Computed values

reaction Ni(CH2CHCH2)(Cp)* → Ni(Cp)* + CH2CHCH2* on Al/Ni-terminated NiAl(110) precovered with 12.8 Al per nm², cell cross-section 0.94 nm^2
functional: harmonic transition-state theory on optB88-vdW//rev-vdW-DF2
remark: the same calculation in rev-vdW-DF2 missed its lab check on clean surfaces' barriers; DFT didn't follow the whole path; may be too fast, as any rise to the separated fragments isn't counted
log10 k_fwd (s⁻¹) at 200 °C: 8.7
log10 k_fwd (s⁻¹) at 300 °C: 9.5
log10 k_fwd (s⁻¹) at 400 °C: 10.1
log10 of the reaction probability per gas-surface collision at 300 °C: -0.7

RuH₂(PF₃)(ads) → RuH(PF₃)(ads) + H(ads) on the Ru(0001) surface
functional: harmonic transition-state theory on RPBE//rev-vdW-DF2
remark: the barrier may be too low, as DFT didn't follow the whole path
log10 k_fwd (s⁻¹) at 200 °C: 12.3
log10 k_fwd (s⁻¹) at 300 °C: 12.5
log10 k_fwd (s⁻¹) at 400 °C: 12.6

CH₃N* dissociation to CH₃* + N* on the CoSi(100) surface exposing both Co and Si
functional: harmonic transition-state theory on RPBE//rev-vdW-DF2
log10 k_fwd (s⁻¹) at 200 °C: -3.7
log10 k_fwd (s⁻¹) at 300 °C: -0.7
log10 k_fwd (s⁻¹) at 400 °C: 1.3
log10(k_rev/s⁻¹) at 300 °C, per site at unit coverages: 1.9

the reaction Mo(HF)(NH)F2* → Mo(NH)F2* + HF* on Mo/N-terminated β-Mo2N(001)
functional: harmonic transition-state theory on r2SCAN+rVV10//rev-vdW-DF2
remark: the same calculation in rev-vdW-DF2 missed its lab check on barriers
log10 k_fwd (s⁻¹) at 200 °C: 7.6
log10 k_fwd (s⁻¹) at 300 °C: 8.6
log10 k_fwd (s⁻¹) at 400 °C: 9.4
log10(k_rev/s⁻¹) at 300 °C, per site at unit coverages: 4.6